B2GP-PLYP-D3(BJ)//ωB97X-D3(BJ) predicts that the gas-phase ion-pair formation e⁻ + SeMe(NHtBu) → SeMe⁻ + NHtBu⁺ (rearranged) + e⁻ (remark: not checked against measurements) has a thermodynamic energy threshold E_thr at 0 K of 5.54 eV.
r2SCAN-D4//ωB97X-D3(BJ) predicts that the gas-phase dissociative ionization e⁻ + AsH(NEtMe)2 → As(NEtMe)2⁺ + H + 2 e⁻ (remark: not checked against measurements) has a thermodynamic energy threshold E_thr at 0 K of 8.40 eV.
B2GP-PLYP-D3(BJ)//ωB97X-D3(BJ) gives the gas-phase dissociative ionization e⁻ + La(OH)(OiPr)2 → La(OiPr)2 + OH⁺ + 2 e⁻ (remark: not checked against measurements) a thermodynamic energy threshold E_thr at 0 K of 17.99 eV.
r2SCAN-D4//ωB97X-D3(BJ) predicts that the gas-phase dissociative ionization e⁻ + BCl2(NMe2) → BCl2 + NMe2⁺ (rearranged) + 2 e⁻ (remark: not checked against measurements) has a thermodynamic energy threshold E_thr at 0 K of 10.95 eV.
r2SCAN-D4//ωB97X-D3(BJ) predicts that the gas-phase dissociative ionization e⁻ + CrO2(OiPr)2 → CrO(OiPr)2 + O⁺ + 2 e⁻ (remark: not checked against measurements; the double hybrid and the other functionals disagree) has a thermodynamic energy threshold E_thr at 0 K of 19.02 eV.
ωB97M-V//ωB97X-D3(BJ) gives the gas-phase dissociative electron attachment e⁻ + YCl3(PMe3) → YCl2(PMe3) + Cl⁻ (remark: not checked against measurements) a thermodynamic energy threshold E_thr at 0 K of 2.25 eV.
ωB97M-V//ωB97X-D3(BJ) predicts that the gas-phase dissociative ionization e⁻ + Sc(NMe2)2(OH) → Sc(NMe2)(OH) + NMe2⁺ (rearranged) + 2 e⁻ (remark: not checked against measurements) has a thermodynamic energy threshold E_thr at 0 K of 9.49 eV.
B2GP-PLYP-D3(BJ)//ωB97X-D3(BJ) predicts that the gas-phase ion-pair formation e⁻ + MoCl4(thf)2 → MoCl4(thf)⁻ + THF⁺ + e⁻ (thf: tetrahydrofuran) (remark: not checked against measurements) has a thermodynamic energy threshold E_thr at 0 K of 7.69 eV.
CCSD(T)//ωB97X-D3(BJ) gives the gas-phase ion-pair formation e⁻ + AlMe2(dmae) → AlMe(dmae)⁺ + CH3⁻ + e⁻ (dmae: 2-dimethylaminoethoxo) (remark: not checked against measurements) a thermodynamic energy threshold E_thr at 0 K of 8.54 eV.
ωB97M-V//ωB97X-D3(BJ) gives the gas-phase dissociative ionization e⁻ + MgCp(NEt2) → Mg(NEt2)⁺ (rearranged) + Cp + 2 e⁻ (remark: not checked against measurements) a thermodynamic energy threshold E_thr at 0 K of 10.17 eV.
CCSD(T)//ωB97X-D3(BJ) gives the gas-phase ion-pair formation e⁻ + AlMe3(py) → AlMe3⁻ + pyridine⁺ + e⁻ (py: pyridine) (remark: not checked against measurements) a thermodynamic energy threshold E_thr at 0 K of 10.36 eV.
r2SCAN-D4//ωB97X-D3(BJ) predicts that the gas-phase dissociative ionization e⁻ + Se(NH2)(NEt2) → Se(NEt2)⁺ + NH2 + 2 e⁻ (remark: not checked against measurements) has a thermodynamic energy threshold E_thr at 0 K of 9.45 eV.
B2GP-PLYP-D3(BJ)//ωB97X-D3(BJ) predicts that the gas-phase dissociative ionization e⁻ + InMe2(iPr-amd) → InMe(iPr-amd) + CH3⁺ + 2 e⁻ (iPr-amd: N,N'-diisopropylacetamidinato) (remark: not checked against measurements) has a thermodynamic energy threshold E_thr at 0 K of 12.53 eV.
ωB97M-V//ωB97X-D3(BJ) predicts that the gas-phase ion-pair formation e⁻ + Ir(NMe2) → Ir⁻ + NMe2⁺ (rearranged) + e⁻ (remark: not checked against measurements) has a thermodynamic energy threshold E_thr at 0 K of 7.10 eV.
B2GP-PLYP-D3(BJ)//ωB97X-D3(BJ) predicts that the gas-phase dissociative ionization e⁻ + Mg(NH2)(NHtBu) → Mg(NHtBu)⁺ (rearranged) + NH2 + 2 e⁻ (remark: not checked against measurements) has a thermodynamic energy threshold E_thr at 0 K of 10.19 eV.
B2GP-PLYP-D3(BJ)//ωB97X-D3(BJ) predicts that the gas-phase dissociative ionization e⁻ + Ni(allyl)(hfac) → Ni(allyl) + hfac⁺ (rearranged) + 2 e⁻ (hfac: hexafluoroacetylacetonato) (remark: not checked against measurements) has a thermodynamic energy threshold E_thr at 0 K of 15.07 eV.